VCrB in Ima2 was studied in WC (remark: doubtful: it includes the strain energy of another functional's geometry), where its mixing energy relative to Cr₂B and V₂B in the I4/mcm structure equals -12.89 meV per atom.